Calculated properties

Ta₆Cr₅Mn [Immm, No. 71] by HISS → N(E) within ~0.4 eV of E_F 0.696 states/eV per atom
(100) Ca₂Sc₂Sb₂P surface [I4/mmm, No. 139], 12.1 Å thick film by HSE → N(E) within ~0.2 eV of E_F 0.368 states/eV per atom
(101) GeSi₂ surface [I4₁/amd, No. 141], d_slab = 15.2 Å, hydrogen termination by HSE12s → computed direct gap E_g,dir 1.508 eV
CaPt₂AlGe [P4/nmm, No. 129], neutral Ca(Al), 30-site supercell, all Δμ = 0 relative to the elemental phases by r2SCAN+SOC (remark: doubtful: it includes the strain energy of another functional's geometry) → defect formation enthalpy ΔH_f 1.5 eV
hcp Ru, Gd(Ru), on 1 of 36 sublattice sites by r²SCAN → ΔE_sub 1.9 eV
Sr₂PdNi₃As₄ [P4̄m2, No. 115], Sb(As) (site 3 of 3), Sb doping level: 5% by GGA-PBEsol → N(E) within ~0.4 eV of E_F 0.557 states/eV per atom
(001) SC16 GaAs surface, 3.5 Å thick film by r²SCAN → E_vac − E_VBM 5.7 eV; vs observed: GaAs (F-43m): ionisation energy 5.58 eV ((001) face, c(4x4) reconstruction, work function plus Fermi level position 0.73 eV)
PtS [P4₂/mmc, No. 131], Sn(S), on 1 of 16 sublattice sites by optB86b-vdW (remark: doubtful: the moment doesn't fit the electron count, so bands are partly filled on this k-mesh) → computed HOMO-LUMO energy gap ΔE_HL 0.000 eV